DFT results

formula	space group	method	remark	result
TaTiZn2	P4/mmm	DFT-HSE06	-	E_f -0.12 eV per atom
Se2TeZn3	C222	DFT (LDA)	doubtful: the gap is so narrow that the bands may be crossed or inverted	calculated band-gap energy 0.07 eV
GeO8Sn3	R-3	DFT-r2SCAN	-	maximum phonon frequency at Γ (simulation cell) 691.3 cm-1; energy relative to the composition-weighted average of SnO2 and GeO2 in their Pa-3 forms 4.001 meV/atom
Ba2F5	Ibam	PET-MAD-S 1.6 (machine-learned potential)	-	frequency of the lowest Γ-point optical mode (negative values denote imaginary frequencies) 70.40 cm-1